Calculated properties

Crystal	Space group	System	Theory	Remark	Result
bixbyite In2O3	Ia-3	Zn on In's site next to Zn on In's site, charge -1, spin 1/2, on the In site with 6 O at a mean 2.18 Å and the In site with 6 O at a mean 2.19 Å, about C1 symmetry, nucleus: In with 6 O at 2.14 to 2.25 Å, 2.25 Å from the atom with the most spin	DD-PBE0 on HSE06 geometries	this charge is never the stable one	e²Qq/h of ¹¹⁵In -60.3 MHz; Voronoi spin population of the atom -0.009 electrons
wurtzite GaN	-	vacancy–In complex (V_Ga–In_Ga), charge -2, spin 1/2, about Cs symmetry, nucleus: In with 4 N at 2.07 to 2.17 Å, part of the defect, 2.07 Å from the atom with the most spin	hybrid DFT (HSE06)	-	e²Qq/h of ¹¹⁵In 205 MHz; electric field gradient asymmetry parameter 0.02; Voronoi spin population of the atom -0.005 electrons; s-orbital spin population in the atom's PAW sphere -0.006 electrons; p-orbital spin population in the atom's PAW sphere -0.010 electrons; d-projected spin magnetization within the atom's PAW sphere 0.007 electrons
InGaZnO4	P2/m	W on In's site next to a vacancy of Zn, Ga and Zn ordered in rows, charge 0, spin 1/2, on the In site with 6 O at a mean 2.19 Å, about C1 symmetry, nucleus: In with 6 O at 2.14 to 2.24 Å, 3.34 Å from the atom with the most spin	PBEsol on HSE06 geometries	sensitive to the k-mesh	e²Qq/h of ¹¹⁵In 190 MHz; Voronoi spin population of the atom 0.011 electrons